Computed values

When Ni2Fe2Co3Mn [P-4m2] (same cell size and shape as MnCo3Pt2Ni2) is calculated with HSE12s, the calculated band gap is 0.00 eV.